Computed values

Task: estimate the DFT-HSE06 result for Pt replacing Ti (Pt_Ti) in rutile (titanium(IV) oxide) (net spin 2 μB at charge +2 and 1 μB at charge +1) (remark: the spin is unsure; depends on the cell's size; the host also self-traps holes; such energies were too low in their lab check).
Answer: vertical photoionization energy for hole emission from charge state +2 1.48 eV

Task: estimate the r2SCAN+rVV10 result for the ligand transfer F* + AlCl(CH3)2 → Cl* + AlF(CH3)2, which hands Cl to a top In atom (originally bonded to 6 F; already with 2 Cl in place of as many F) on (01-12) InF3 (1.17 nm² cell) (remark: this method missed its lab check on barriers; no saddle was found; the ligand ends on another atom).
Answer: E_a from the adsorbed state 2.15 eV

Task: estimate the G0W0@ωB97X-D3(BJ)//ωB97X-D3(BJ) result for gaseous B(vinyl)Cl2 (name: dichloro(vinyl)borane).
Answer: vertical ionization energy from occupied level 1 (counted from the HOMO, degenerate levels as one) 10.9 eV, vertical ionization energy from occupied level 2 (counted from the HOMO, degenerate levels as one) 11.7 eV, vertical ionization energy from occupied level 3 (counted from the HOMO, degenerate levels as one) 11.9 eV, vertical ionization energy from occupied level 4 (counted from the HOMO, degenerate levels as one) 12.1 eV, vertical ionization energy from occupied level 5 (counted from the HOMO, degenerate levels as one) 13.4 eV and vertical ionization energy from occupied level 6 (counted from the HOMO, degenerate levels as one) 13.5 eV

Task: estimate the transition-state theory with Eckart tunneling on ωB97M-V//ωB97X-D3(BJ) result for the gas-phase abstraction RuCl4 + CH3 → RuCl3 + CH3Cl (remark: not checked against measurements; a ground state's spin is unsure; needs a change of spin, so may be far slower; another path, which needs no crossing of spins, may set the rate; overstated, as the saddle lies below the reactants).
Answer: common logarithm of the reaction probability per collision, high-pressure limit, 100 °C, quartet path 0.0, common logarithm of the reaction probability per collision, high-pressure limit, 200 °C, quartet path -0.1, common logarithm of the reaction probability per collision, high-pressure limit, 300 °C, quartet path -0.3 and common logarithm of the reaction probability per collision, high-pressure limit, 400 °C, quartet path -0.6

Q: What does LAK on r2SCAN geometries give for the O atom (of those within 4 Å) whose 1s level changes most at an O vacancy (charge 0) in amorphous In-Ga-Zn oxide (In:Ga:Zn = 10:1:1) (remark: such values missed their lab check; a learned potential made the glass; some sites may ionize in a larger cell; some sites aren't minima in HSE06; some sites include a lasting rearrangement of the glass)?
A: The unsigned ¹⁷O QCC (C_Q), avg. of 26 sites is 3.32 MHz, the ¹⁷O NMR quadrupolar coupling magnitude abs(C_Q), lowest of 26 sites is 1.05 MHz, the highest absolute value of C_Q(¹⁷O) across 26 sites is 5.63 MHz, the 1σ scatter of absolute ¹⁷O C_Q values over 26 sites is 1.36 MHz, the ¹⁷O NMR quadrupolar coupling magnitude abs(C_Q), averaged over the 4 sites with 2 O–In and 1 O–Ga bonds each is 4.37 MHz and the mean absolute value of C_Q(O-17) over the 6 sites bonded to 3 In is 4.70 MHz.

Q: What does rev-vdW-DF2 on r2SCAN+rVV10 geometries give for one Ar atom in amorphous phase of Hf2Si2O5N2 (at one cell's bottleneck, in a ring of 1 Hf, 5 Si, 4 N and 2 O atoms, centred 2.06 Å from the nearest atom of the undisturbed glass, closest contact Ar to O 2.43 Å) (remark: not checked against measurements; a learned potential made the glass)?
A: The permeation barrier (highest point on the lowest-barrier path through the glass, relative to the free gas) is 3.13 eV.

Q: What does HSE06 (partly with r2SCAN force constants) + T-matrix and Boltzmann transport give for Al replacing Zn (Al_Zn) in zinc telluride in F-43m (charge +1, no free-carrier scattering, 1e20 defects/cm³) (remark: the same calculation in r2SCAN missed its lab check on dopants that give free carriers; the defect's scattering is probably a little low)?
A: The ⟨τ_ph-def⁻¹⟩ at 0.5 THz (IFC perturbation only) is 0.014 ns⁻¹, the ⟨τ_ph-def⁻¹⟩ at 1 THz (IFC perturbation only) is 0.35 ns⁻¹, the ⟨τ_ph-def⁻¹⟩ at 1.5 THz (IFC perturbation only) is 5.5 ns⁻¹ and the ⟨τ_ph-def⁻¹⟩ at 2 THz (IFC perturbation only) is 14 ns⁻¹.

Task: estimate the DD-PBE0 on HSE06 geometries result for the C–vacancy complex (C_B–V_B) in c-boron nitride (charge 0, spin 1, about Cs symmetry, nucleus: B with 4 N at 1.51 to 1.60 Å, 4.01 Å from the atom with the most spin, mean of 2 alike).
Answer: ¹¹B Fermi contact term A_iso -7.56 MHz, b(¹¹B) (A∥ = a + 2b) 1.43 MHz, ¹¹B quadrupolar coupling constant C_Q -0.68 MHz and net spin within the atom's Voronoi cell -0.002 electrons

Q: What does LAK with a full core hole on r2SCAN geometries give for an O atom (neighbours In at 2.05 Å (which has 4 O), In at 2.07 Å (5 O), In at 2.11 Å (5 O); 2.75 Å from the defect) at an O vacancy (charge 0; the missing O was bonded to 3 In; nearest metals In at 1.9 Å, In at 2.5 Å, In at 2.5 Å, In at 3.1 Å and In at 3.3 Å) in amorphous In-Zn oxide (In:Zn = 5:1) (1 eV broadening, energy scale calibrated to ZnO's measured peak) (remark: such values missed their lab check; a learned potential made the glass; it may ionize in a larger cell)?
A: The O K-edge absorption threshold (taken at a cross-section of 0.25 Mb) is 531.52 eV, the centroid energy of the O K-edge absorption spectrum between 528 and 548 eV is 538.33 eV, the E_peak (O K-edge XAS, peak 1 of 3) is 532.9 eV, the photon energy of O K-edge absorption peak 2 of 3 is 535.7 eV and the position of the 3rd of 3 oxygen K-edge X-ray absorption peaks is 538.8 eV.

Task: estimate the r2SCAN+rVV10 result for a loss peak (mostly the symmetric C-H stretch of CH2 bonded to C and N) in the infrared difference spectrum (after less before, reacting groups only, field normal to the surface, 20 cm-1 line width) of the step O-SiH2(NEt2)* + H2O → O-SiH2(OH)* + HNEt2 (earlier: SiH2(NEt2)2 binds at O-H and loses NEt2 as HNEt2) on amorphous InGaZnO4 surface carrying 6.9 × 10¹⁴ OH/cm² (1.2 nm² cell) (remark: such values missed their lab check in r2SCAN+rVV10; one small patch, and a learned potential made the glass; the product may have lower forms).
Answer: harmonic wavenumber 2984 cm⁻¹

Q: What does harmonic transition-state theory on r2SCAN+rVV10//rev-vdW-DF2 give for Ru(dmbd)(CO)3(ads) → Ru(CO)3(ads) + dmbd(ads) on Ru(10-15) bearing 5.9 CO per square nanometre (1.69 nm² cell, dmbd: 2,3-dimethylbutadiene) (remark: the same calculation in rev-vdW-DF2 missed its lab check on clean surfaces' barriers; no saddle was found on the path; may be too fast, as any rise to the separated fragments isn't counted)?
A: The lg(k_fwd/s⁻¹) at 200 °C is 1.7, the lg(k_fwd/s⁻¹) at 300 °C is 4.1 and the lg(k_fwd/s⁻¹) at 400 °C is 5.7.

Q: What does DFT-HSE06 give for vanadium (V, which isn't a vacancy) on Si's site next to a vacancy of Si in 4H-SiC in P63mc (4H polytype, charge -1, spin 1, on the hexagonal site of Si and the quasi-cubic site of Si, about Cs symmetry, nucleus: Si with 4 C at 1.83 to 1.90 Å, 3.7 Å from the atom with the most spin, mean of 2 alike)?
A: The net spin within the atom's Voronoi cell is 0.002 electrons, the PAW-sphere s spin population of the atom is -0.003 electrons, the N_p↑ − N_p↓ in the atom's PAW sphere is -0.006 electrons and the atomic d spin population ρ_d (PAW sphere) is 0.007 electrons.

Task: estimate the r2SCAN molecular dynamics result for the recoil ejection of SiI from the surface of Si(111), with one H on each top Si atom, then modified (H replaced by I: 2.6 per nm²) (kick along the outward normal to the group SiI as a whole, which has 3 Si-Si bonds to the surface and whose Si lies 2.48 Å below the highest atom, 1.15 nm² cell at 0 K, one trajectory after a recoil of 29.13 eV, the departing fragment being the kicked atoms with any ligands that hung on them, less any that have broken away).
Answer: out-of-plane kinetic energy of the departing fragment at 8.78 fs 28.24 eV, out-of-plane kinetic energy of the departing fragment at 17.82 fs 26.04 eV, out-of-plane kinetic energy of the departing fragment at 27 fs 23.74 eV, out-of-plane kinetic energy of the departing fragment at 36.32 fs 22.23 eV, out-of-plane kinetic energy of the departing fragment at 45.8 fs 21.15 eV and out-of-plane kinetic energy of the departing fragment at 55.47 fs 20.13 eV

Task: estimate the DFT-PBEsol result for the Ga–vacancy complex (Ga_Ag–V_Ag) in face-centered cubic metallic silver (in the lowest form on its migration path) (remark: this method missed its lab check).
Answer: lowest principal elastic dipole moment (positive sign: defect expands the lattice) -5.5 eV, intermediate eigenvalue of the elastic dipole tensor (positive for lattice expansion) -5.2 eV and largest principal value of the elastic dipole tensor (positive for lattice expansion) -4.6 eV

Q: What does DD-r2SCAN give for O on As's site in zinc-blende AlAs in F-43m (net spin 0 μB at charge +1 and 1 μB at charge 0)?
A: The (+/0) defect level above the top of the valence band is 1.48 eV and the (+/0) defect level below the bottom of the conduction band is 0.87 eV.

Task: estimate the PW6B95-D3(BJ)//ωB97X-D3(BJ) result for gaseous IrO(EtCp)(CO) (remark: strong spin-orbit coupling is left out).
Answer: ΔE(singlet → triplet) 34.0 kJ mol⁻¹

Task: estimate the DD-PBE0 on HSE06 geometries result for the Ge–Li complex (Ge_Ga–Li_Ga) in α-gallium mononitride (charge 0, spin 1/2, about Cs symmetry, nucleus: Ge with 4 N at 1.83 to 1.89 Å, part of the defect, 5.12 Å from the atom with the most spin).
Answer: germanium-73 quadrupole coupling constant (QCC) 21.7 MHz and net spin within the atom's Voronoi cell 0.001 electrons

Q: What does DFT-HSE06 give for the P_Si–H complex near the Si(001)/Si2N2O interface (3.5 Å into the Si from interface 1) (remark: one site in one model; this method missed its lab check)?
A: The isotropic hyperfine coupling constant A_iso of the 29Si nucleus with the most spin density, charge state +1 is -490.7 MHz.

Task: estimate the transition-state theory on RPBE//r2SCAN+rVV10 result for the reaction N-Ti(NH2)(NMe2)2* + NH3 → N-Ti(NH2)2(NMe2)* + HNMe2 (co-reactant's ligand exchange; following N-H* + Ti(NMe2)4 → N-Ti(NMe2)3* + HNMe2 and then N-Ti(NMe2)3* + NH3 → N-Ti(NH2)(NMe2)2* + HNMe2; the grafted Ti is bonded to one NH of the surface) on β-Si3N4(0001) functionalized with 6.0 NH2 and 6.0 NH per square nanometer (1.50 nm² cell) (remark: r2SCAN+rVV10 missed its lab check on barriers).
Answer: log10 of the pseudo-first-order rate constant (s⁻¹) for reaction of a free site with the gas at 1 Torr and 100 °C -14.6, log10 of the pseudo-first-order rate constant (s⁻¹) for reaction of a free site with the gas at 1 Torr and 200 °C -10.9, log10 of the pseudo-first-order rate constant (s⁻¹) for reaction of a free site with the gas at 1 Torr and 300 °C -8.5 and log10 of the pseudo-first-order rate constant (s⁻¹) for reaction of a free site with the gas at 1 Torr and 400 °C -6.8

Task: estimate the DFT-r2SCAN result for an O atom (neighbours Zn at 1.90 Å (which has 3 O), Zn at 1.95 Å (4 O), Zn at 1.98 Å (4 O), Zn at 2.09 Å (4 O); 2.61 Å from the defect) at an O vacancy (charge +2; the missing O was bonded to 2 In and 2 Zn; nearest metals Zn at 2.1 Å, In at 2.2 Å, In at 2.6 Å, Zn at 2.8 Å and Zn at 3.1 Å) in amorphous In-Ga-Zn oxide (In:Ga:Zn = 5:1:6) (remark: such values missed their lab check; a learned potential made the glass).
Answer: ¹⁷O quadrupole coupling C_Q (eQV_zz/h) -2.14 MHz and EFG asymmetry parameter η 0.05

Task: estimate the TASK on r2SCAN geometries result for bulk AlAs (F-43m) in which Te substitutes for 6.25% of the As (N_Te = 1.4×10²¹ cm⁻³) (periodic array of neutral dopants, at the undoped r2SCAN lattice, no spin-orbit coupling) (remark: not checked against measurements).
Answer: doping-induced shift of the lowest level of the split conduction band edge -0.425 eV, CB-edge spectral weight in the lowest split level 33 %, change in energy on doping of the second-lowest level arising from the conduction band edge splitting -0.030 eV and spectral weight of the second-lowest level of the split conduction band edge 66 %

Q: What does DFT-r2SCAN give for an O atom (bonded to 1 In, 1 Ga and 1 Zn; 3.62 Å from the defect) at interstitial H (charge +1; as a hydroxyl; nearest metals In at 2.5 Å, Ga at 2.6 Å, Zn at 2.6 Å, In at 2.6 Å and In at 2.7 Å) in non-crystalline In–Ga–Zn oxide with [In]:[Ga]:[Zn] = 3:1:1 (remark: such values missed their lab check; a learned potential made the glass)?
A: The ¹⁷O quadrupole coupling C_Q (eQV_zz/h) is 4.40 MHz and the EFG asymmetry parameter η is 0.40.

Task: estimate the PBEsol on HSE06 geometries result for the Si–vacancy complex (Si_Ga–V_Ga) in 3C-gallium monophosphide (charge +1, spin 3/2, about Cs symmetry, nucleus: P with 1 Si at 2.26 Å and 2 Ga at 2.40 Å, 3.87 Å from the atom with the most spin) (remark: the ground state is unsure; not a gapped ground state in this method).
Answer: net spin within the atom's Voronoi cell 0.230 electrons

Task: estimate the dielectric-dependent range-separated hybrid r2SCAN result for Br adsorbed on free-standing single-layer 2H-MoTe2 (remark: such values missed their lab check).
Answer: (+/0) defect level above the top of the valence band 0.42 eV, (+/0) defect level below the bottom of the conduction band 1.49 eV, Fermi-level position of the +1/0 charge-state transition, with the vacuum level as zero -4.98 eV, (0/-) defect level above the top of the valence band 0.85 eV, (0/-) defect level below the bottom of the conduction band 1.05 eV and Fermi-level position of the 0/-1 charge-state transition, with the vacuum level as zero -4.55 eV